Crystal, Case, Method, Remark, Ta-O internuclear distance across the new bond in the optimized product structure [Å]
amorphous Ta₂O₅ with 4.7 OH/nm², "reaction O-Ta(NtBu)(NEt2)2* + H2O → O-Ta(NtBu)(NEt2)(OH)* + HNEt2 (co-reactant's ligand exchange; following O-H* + Ta(NtBu)(NEt2)3 → O-Ta(NtBu)(NEt2)2* + HNEt2; the grafted Ta is bonded to one O of the surface), A = 1.27 nm² per surface cell", r2SCAN+rVV10, one patch of a glass that a learned potential made; the starting surface has a lower form, 1.91